Simulation summary

With GGA-PBEsol, we obtain for Pb2CoMn3V2 (R3m, rhombohedral) a bulk modulus K of 198 GPa. Calculations on Zn12Mn (Im-3, cubic) with SevenNet-l3i5 (machine-learned potential) yield a bulk modulus K of 68 GPa. Calculations on Zn3Pd5 (Cmmm, orthorhombic) with MACE-MPA-0 (machine-learned potential) yield a bulk modulus K of 136 GPa. Calculations on Sc2FeAl4Ga2 (I4/mmm) (on the lattice of Sc2FeAl4Si2) with r²SCAN yield a bulk modulus K of 111 GPa.